Computed values

[DFT-r2SCAN] NbNiPt2 (space group No. 59): N(EF) = 0.48 per eV per atom
[DFT-r2SCAN] La2Cu2Si (space group No. 65): N(EF) = 0.60 per eV per atom
[DFT-r2SCAN] Ca4Cu5P6 (space group Cmcm): N(EF) = 0.39 per eV per atom
[DFT-r2SCAN] Y2CoSi3 (space group No. 191): N(EF) = 0.47 per eV per atom
[DFT-r2SCAN] MgPd5As2 (space group No. 12): N(EF) = 0.39 per eV per atom
[DFT-r2SCAN] WFe3Pt12 (space group No. 123): N(EF) = 0.63 per eV per atom
[DFT-r2SCAN] Sr2RuCu3Ge4 (space group P-4m2): N(EF) = 0.44 per eV per atom
[DFT-r2SCAN] ScMg2Al (space group Cmcm): N(EF) = 0.57 per eV per atom
[DFT-r2SCAN] Ag3Cr2O8 (space group Cmce): N(EF) = 0.29 per eV per atom
[r²SCAN+rVV10] La8As4PSe3 (space group No. 166): N(EF) = 0.35 per eV per atom
[DFT-r2SCAN] EuLuPd2 (space group P4/mmm): N(EF) = 0.56 per eV per atom
[DFT-r2SCAN] Pd6Au3In (space group P21/m): N(EF) = 0.50 per eV per atom